Simulation summary

H-passivated Si0.5Ge0.5(100)-2×1 (one H on every dimer atom) after an uptake of 3.3 HCl/nm², recoil ejection of Cl from the surface, momentum imparted along the outward normal to the topmost atom, Cl, held to the surface by 1 Cl-Si bond, 1.22 nm² surface cell at 0 K by DFT (r2SCAN) → length of its Cl-Si bond to the surface (before the kick) 2.05 Å, Bader charge of the kicked Cl (before the kick) -0.73 e